{"formula": "amorphous InGaZnO₄ cooled from the melt at 3 K/ps", "case": "In atom (bonded to 6 O; 2.71 Å from the defect) at interstitial H (charge -1; as a hydroxyl; nearest metals Zn at 2.5 Å, In at 2.6 Å, In at 2.7 Å, In at 2.7 Å and In at 2.7 Å)", "xc": "LAK on r2SCAN geometries", "remark": "such values missed their lab check, which had only other elements; a learned potential made the glass; metals trap two of the electrons, and in HSE06 such forms are almost never as stable as charge +1; includes a lasting rearrangement of the glass", "C_Q (e²qQ/h) of ¹¹⁵In [MHz]": -232}
{"formula": "wurtzite gallium nitride", "case": "substitutional Ir on the Ga site, ground-state structure at each charge state q", "xc": "DD-r2SCAN", "remark": "not checked against measurements", "defect relaxation volume for q = 0 [Å³]": 4.9, "formation energy sensitivity to equibiaxial tensile strain in the (001) plane for the defect with charge 0, ∂E_form/∂ε [meV/%]": -161, "strain derivative of the defect formation energy for uniaxial stress along [100] (tensile strain positive), charge state 0, minimum over defect orientations [meV/%]": -76, "strain derivative of the defect formation energy for uniaxial stress along [100] (tensile strain positive), charge state 0, maximum over defect orientations [meV/%]": -43}
{"formula": "Si0.5Ge0.5(100), with OH on each dimer's Si and H on its Ge, on alternate sides of the row", "case": "band of the Ge-H stretch of GeH bonded to Ge and two Si (one mode per cell) at the reacting site after the step O-H* + Hf(NMe2)4 → O-Hf(NMe2)3* + HNMe2, 1.2 nm² cell", "xc": "rev-vdW-DF2", "remark": "one random arrangement of the alloy; the product may have lower forms", "harmonic frequency ω [1/cm]": 1926}
{"formula": "[Ce(H₂NSO₃)(H₂O)₈]²⁺ dissolved in water", "case": "tricapped trigonal prismatic, doublet, ligand bound by 1 sulfuryl O; ligand, in any protonation state: sulfamate", "xc": "ωB97M-V/SMD//B3LYP-D4 with no outer waters", "Wiberg bond order from Ce to the ligand's sulphuryl O": 0.33, "minimum cerium–water Wiberg bond index": 0.28, "Ce–H₂O Wiberg bond order (highest value)": 0.32}
{"formula": "amorphous form of HfOF₂", "case": "reaction Hf* + 4 F* + 2 pyridine(g) → Hf vacancy + HfF4(py)2(g) (py = pyridine) at a top Hf atom (originally bonded to 6 F), 1.39 nm² surface cell", "xc": "r2SCAN+rVV10", "remark": "not checked against measurements; one site of one small amorphous model", "overall reaction energy per atom removed [eV]": 0.67}
{"formula": "3C-silicon carbide", "case": "substitutional Ru on the Si site, 3C polytype, charge +1, spin 1/2, about D2d symmetry, nucleus: Ru with 4 C at 1.96 Å, part of the defect and with the most spin", "xc": "DFT-HSE06", "remark": "transition-metal guests' couplings missed their lab check; the orbital term is left out, and may be large", "smallest-magnitude principal value of the ¹⁰¹Ru hyperfine tensor [MHz]": -13.1, "intermediate-magnitude principal value of the ¹⁰¹Ru hyperfine tensor [MHz]": 75.8, "¹⁰¹Ru HFC principal value Ai (largest in magnitude) [MHz]": 75.8, "core-polarization contribution to the ¹⁰¹Ru Fermi-contact hyperfine term [MHz]": 18.7}
{"formula": "the reaction CH3F* → CH3* + F* on Al-terminated D023-ZrAl3(110)", "xc": "RPBE//rev-vdW-DF2", "transition-state energy relative to the adsorbed reactant [eV]": 0.52, "transition-state level on the energy profile, with the gas-phase reactant as zero [eV]": 0.56}
{"formula": "c-indium(III) oxide", "case": "complex of substitutional Mg on the In site and substitutional Zn on the In site, charge -1, spin 1/2, on the In site with 6 O at a mean 2.18 Å and the In site with 6 O at a mean 2.19 Å, about C1 symmetry, nucleus: Zn with 5 O at 2.01 to 2.24 Å, part of the defect, 2.67 Å from the atom with the most spin", "xc": "PBEsol on HSE06 geometries", "remark": "this charge is never the stable one; the isotropic part lacks core polarization", "⁶⁷Zn isotropic hyperfine interaction A_iso [MHz]": -12.5, "axial hyperfine parameter b(⁶⁷Zn) (where A∥ = a + 2b) [MHz]": 2.57}
{"formula": "acidic Si–O hydrolysis (cluster: SiF₃-OSiH₃, model for: SiO₂, etchant: aq. H₃O⁺)", "case": "no additional explicit H2O molecules, 1 mol/L etchant, associative route", "xc": "DLPNO-CCSD(T)/CBS//B3LYP-D4 plus ωB97M-V/SMD solvation", "remark": "this method missed its lab check; a structure keeps a stray imaginary mode; with so few waters the separated reactants lie too high, so the etchant seems too reactive", "relative Gibbs energy of the pre-reactive complex (25 °C, separated reactants as zero) [kJ mol⁻¹]": 31.2}
{"formula": "cation-anion co-doped m-Hf₀.₅Zr₀.₅O₂ (P21/c), Al on 3.12% of cation sites, H on 1.56% of anion sites", "case": "zero stress, one Zr₁₆Hf₁₅AlO₆₃H special quasirandom structure (SQS)", "xc": "r2SCAN+rVV10", "monoclinic angle β [°]": 99.3, "cell volume normalized per cation site [Å³]": 34.60}
{"formula": "grain-boundary Zr in fcc Cu (Σ7 twist, (111) plane)", "case": "one impurity atom per 1.16 nm²", "xc": "RPBE", "remark": "the same calculation in r2SCAN missed its lab check", "segregation energy at the preferred site with respect to the substitutional position in bulk Cu (negative = exothermic) [eV]": -0.47}
{"formula": "OH-terminated α-cristobalite SiO₂(101) with 4.9 single Si-OH groups per nm²", "case": "band of the antisymmetric deformation of CH3 bonded to Si (6 modes per cell) at the reacting site before the step O-SiMe3* + ZrCp(NMe2)3 → O-Zr(C5H5)(NMe2)2* + SiMe3(NMe2) (earlier: SiMe3(NMe2) binds at O-H and loses NMe2 as HNMe2), cell area 1.6 nm²", "xc": "DFT-PBEsol", "remark": "not checked against measurements", "out-of-plane IR intensity per cell [km/mol]": 10}